First-principles data

formula	case	theory	remark	result
fluorinated monoclinic HfO2(-111), with 18.3 F per nm²	C atom (bonded to 3 H and Al; one of 2 alike) of intact adsorbed AlMe3, coverage 0.76 per nm²	r2SCAN ΔSCF on r2SCAN+rVV10 geometries	its lab check passed, but had no case like this; the surface is metastable, as it has a lower form; partly dissociated, with a bond stretched by over 18%; at best metastable, as a reacted form is lower; a bond of the surface opens	binding energy Eb of the carbon 1s level with respect to the vacuum level of the surface without adsorbates (calibrated to one measured line) 289.66 eV
SiO2(101) (α-cristobalite, 4.9 single silanols/nm²)	band of the skeletal bend at CH bonded to two C and Hf (mixed with the bend of CH bonded to two C and Hf; skeletal bend at Hf bonded to 10 C, Cl and O; the higher in wavenumber of 2 such; 4 modes per cell) at the reacting site after the step O-H* + HfCp2Cl2 → O-Hf(C5H5)2Cl* + HCl, 1.6 nm² cell	DFT (PBEsol)	not checked against measurements; the product may have lower forms; rough, from few k-points	in-plane infrared intensity Ix + Iy per cell 16 km/mol